At the r2SCAN level, Mg and U on each other's sites in Ba2MgUO6 [Fm-3m] (charge: 0) shows an energy required to interchange two atoms on nearby lattice sites of 3.37 eV. At the r2SCAN with HSE06 band edges level, a Li substitutional on Ca in ekanite (Ca2ThSi8O20) (remark: further charges may be stable) shows a full width at half maximum of the emission band at room temperature for electron capture at charge 0 of 0.88 eV. At the r2SCAN level, a (0 2 1) slab of monoclinic CuMg5O6 [C2/m] (outermost layer a half-occupied layer of O, subsurface a half-occupied layer of Cu, a half-occupied layer of O and Mg) shows an outward relaxation of surface O atoms relative to the slab center of 0.05 angstrom. At the r2SCAN level, an isolated Ga impurity in tetragonal Hf3Si2 [P4/mbm] (remark: it replaces Si) shows a solution energy at the solubility limit of 0.14 eV and a solute misfit volume of 2.6 Å³ per solute atom. At the r2SCAN+U level, a random alloy of Zn0.25Ni0.75Cr2O4 [Fd-3m] shows an enthalpy of formation of -2.08 eV atom⁻¹. At the PBE0 level, the Si-W pair (Si_Hf–W_Hf) in monoclinic HfO2 [P2_1/c] shows a pair binding energy (Si_Hf^+ + W_Hf^2+ ⇌ (Si_Hf-W_Hf)^3+, energy cost of separating the pair) of 0.33 eV, a pair binding energy (Si_Hf^0 + W_Hf^2+ ⇌ (Si_Hf-W_Hf)^2+, energy cost of separating the pair) of 0.81 eV, a pair binding energy (Si_Hf^0 + W_Hf^+ ⇌ (Si_Hf-W_Hf)^+, energy cost of separating the pair) of 0.44 eV, a pair binding energy (Si_Hf^0 + W_Hf^0 ⇌ (Si_Hf-W_Hf)^0, energy cost of separating the pair) of 0.05 eV, a pair binding energy (Si_Hf^- + W_Hf^0 ⇌ (Si_Hf-W_Hf)^-, energy cost of separating the pair) of 0.03 eV and a pair binding energy (Si_Hf^- + W_Hf^- ⇌ (Si_Hf-W_Hf)^2-, energy cost of separating the pair) of 0.03 eV. According to r2SCAN, Bi2NiO6 [P42/mnm] has a net spin moment of 0.00 Bohr magnetons per atom. At the r2SCAN with HSE06 band edges level, a Cu vacancy defect in monoclinic Cu2HfTe2S [C2/m] (Wyckoff position 4i (0.29, 0, 0.58)) shows a (-/0) CTL above the VBM of 0.02 eV and a (-/0) CTL below the CBM of 0.38 eV. At the HSE06 level, the (010) surface of Y2ScCrS6 [P21/c] (ending in S over S and Y, from the bulk band edges) shows an electron affinity of 4.30 eV. According to r2SCAN+rVV10, a (2 0 -1) slab of monoclinic Sn2GeF8 [C2/m] (outermost layer F, subsurface F and 2 F, from the bulk band edges) has an electron affinity of 3.37 eV. At the r2SCAN+rVV10 with HSE06 band edges level, Sc vacancy in Sc2TeS2 [Immm] (remark: further charges may be stable) shows a no. of unpaired electrons for defect charge +1 of 0.00, a no. of unpaired electrons for defect charge -2 of 1 and a no. of unpaired electrons for defect charge -3 of 0.00. At the r2SCAN with HSE06 band edges level, a S vacancy defect in tetragonal CuAlGeS4 [I-4] (growth conditions most conducive to defect formation) shows a defect formation energy at the valence band maximum (q = +2) of 0.61 eV, a defect formation energy at the valence band maximum (q = +1) of 1.74 eV and a defect formation energy at the valence band maximum (q = 0) of 1.86 eV. At the r2SCAN with HSE06 band edges level, the N self-interstitial in orthorhombic Be2PN3 [Cmc2_1] (growth conditions most conducive to defect formation) shows a defect formation energy at the valence band maximum (q = -2) of 16.20 eV and a defect formation energy at the valence band maximum (q = -3) of 21.14 eV. According to HSE06, a (1 -1 0) slab of triclinic ZnV3O8 [P1] (outermost layer O, subsurface O and V, from the bulk band edges) has an electron affinity of 6.01 eV. At the HSE06 level, a (10-11) slab of hexagonal MgCN2 [P6_3/mmc] (outermost layer a half-occupied layer of Mg, subsurface N, from the bulk band edges) shows an electron affinity of 0.24 eV. At the r2SCAN+rVV10 with HSE06 band edges level, a Ba substitutional on Cs in double perovskite Cs2NaErCl6 (remark: further charges may be stable) shows an emission bandwidth at room temperature for hole capture by a center of charge 0 of 0.59 eV.